DFT results

1. Ta4InGeC2 in P-6m2: r²SCAN ρλ product along the least favorable axis 39.5 ×10⁻¹⁶ Ω m²
2. RhGeSe4 in C2/m: r²SCAN+rVV10 ρλ product along the least favorable axis 52.8 ×10⁻¹⁶ Ω m²
3. Ta14NbIr in Cmmm: r²SCAN ρλ product along the least favorable axis 13.3 ×10⁻¹⁶ Ω m²
4. LaCu2Si in P63/mmc: r²SCAN ρλ product along the least favorable axis 21.0 ×10⁻¹⁶ Ω m², degree of spin polarization of the current -10 %
5. Y4PSeS2 in P2/m: r²SCAN ρλ product along the least favorable axis 23.1 ×10⁻¹⁶ Ω m²
6. Zr5Sn3O in P63/mcm: r²SCAN ρλ product along the least favorable axis 35.9 ×10⁻¹⁶ Ω m²
7. Ca2Zn4Ga3Ge in P-4m2: r²SCAN ρλ product along the least favorable axis 21.1 ×10⁻¹⁶ Ω m²
8. La2AuZn4Al3 in P-4m2: r²SCAN ρλ product along the least favorable axis 21.1 ×10⁻¹⁶ Ω m²
9. Ca3ZnGa2 in Cmmm: r²SCAN ρλ product along the least favorable axis 12.3 ×10⁻¹⁶ Ω m²
10. Zr3Pt2AuZn3 in P-62m: r²SCAN ρλ product along the least favorable axis 33.1 ×10⁻¹⁶ Ω m²
11. YZr5N6 in C2/m: r²SCAN ρλ product along the least favorable axis 10.9 ×10⁻¹⁶ Ω m²
12. Sr3Ca4Sn3N2 in Cmmm: r²SCAN ρλ product along the least favorable axis 687 ×10⁻¹⁶ Ω m²
13. Sc3Zr2Bi3 in P63/mcm: r²SCAN ρλ product along the least favorable axis 33.6 ×10⁻¹⁶ Ω m²
14. Hf2V2Rh in I4/mmm: r²SCAN ρλ product along the least favorable axis 33.2 ×10⁻¹⁶ Ω m²
15. FeCoB2 in Pmn21: r²SCAN ρλ product along the least favorable axis 17.5 ×10⁻¹⁶ Ω m², degree of spin polarization of the current -9 %
16. Sc4Rh2ZnGa in R-3m: r²SCAN ρλ product along the least favorable axis 14.6 ×10⁻¹⁶ Ω m²
17. BaPdScTe3 in P21/m: r²SCAN+rVV10 ρλ product along the least favorable axis 203 ×10⁻¹⁶ Ω m²
18. CsAg2P2Se6 in P-1: r²SCAN+rVV10 ρλ product along the least favorable axis 191 ×10⁻¹⁶ Ω m²
19. PtAg3 in R-3m: r²SCAN ρλ product along the least favorable axis 15.5 ×10⁻¹⁶ Ω m²
20. Ca3Pd2P4 in C2/m: r²SCAN ρλ product along the least favorable axis 63.6 ×10⁻¹⁶ Ω m²
21. BaRhAg2In4 in R-3m: r²SCAN ρλ product along the least favorable axis 120 ×10⁻¹⁶ Ω m²
22. La2Pd4AgAs3 in P-4m2: r²SCAN ρλ product along the least favorable axis 42.9 ×10⁻¹⁶ Ω m²
23. Fe3Co3Si2 in R3m: r²SCAN ρλ product along the least favorable axis 18.1 ×10⁻¹⁶ Ω m², degree of spin polarization of the current 100 %
24. Ni3InAs in Pmmn: r²SCAN ρλ product along the least favorable axis 24.8 ×10⁻¹⁶ Ω m²
25. ordered Pt3Ga0.5Al0.5 in P4/mmm: r²SCAN ρλ product along the least favorable axis 11.0 ×10⁻¹⁶ Ω m²
26. Sr6Pt2N in P21/c: r²SCAN ρλ product along the least favorable axis 54.3 ×10⁻¹⁶ Ω m²
27. Nb7V in I4/mmm: r²SCAN ρλ product along the least favorable axis 9.28 ×10⁻¹⁶ Ω m²
28. Pd6Au5In in Cmmm: r²SCAN ρλ product along the least favorable axis 14.8 ×10⁻¹⁶ Ω m²
29. Mn3Pt4Ga in I4/mmm: r²SCAN ρλ product along the least favorable axis 25.3 ×10⁻¹⁶ Ω m²
30. Co2TiGe in P63/mmc: r²SCAN ρλ product along the least favorable axis 32.1 ×10⁻¹⁶ Ω m²
31. ScCuSi2 in Cmcm: r²SCAN ρλ product along the least favorable axis 28.5 ×10⁻¹⁶ Ω m²
32. SrNbIr in P4/nmm: r²SCAN ρλ product along the least favorable axis 116 ×10⁻¹⁶ Ω m²